DFT results

Compound  Symmetry  Case  Method  Remark  Result
Ta4N5  No. 87  Au at an interstitial site  RPBE on r2SCAN geometries  not checked against measurements; a lower, disordered structure isn't counted  heat of solution of Au from bulk gold 6.09 eV
MoSi2  No. 139  Ca-for-Si substitution  r2SCAN  not checked against measurements; may not be converged with the cell's size  solution energy of Ca relative to bulk Ca and bulk Si 3.63 eV
TaSi2  No. 180  Sc-for-Si substitution, chemical-potential range limited by precipitation of the pure elements or by vacancies forming spontaneously, without other compounds as competing phases  PBEsol on r2SCAN geometries  not checked against measurements  Sc impurity formation energy in the Ta-rich limit, referenced to bulk Sc 0.63 eV; Sc impurity formation energy in the Si-rich limit, referenced to bulk Sc 1.50 eV
PtAl2  No. 225  Zr-for-Pt substitution, chemical-potential range limited by precipitation of the pure elements or by vacancies forming spontaneously, without other compounds as competing phases  r2SCAN  not checked against measurements  Zr impurity formation energy in the Pt-rich limit, referenced to bulk Zr 4.54 eV; Zr impurity formation energy in the Al-rich limit, referenced to bulk Zr 1.64 eV